First-principles data

Task: estimate the r2SCAN molecular dynamics result for the recoil ejection of F from the surface of fluorinated α-Al2O3(0001) with 15.3 bridging F per nm² (one trajectory, outermost F atom with 2 F-Al bonds to the surface given 13.18 eV at 50° from the outward surface normal, random unshadowed azimuth, cell area 1.37 nm², T = 0 K).
Answer: outward z-displacement of F at time 67.16 fs 3.53 Å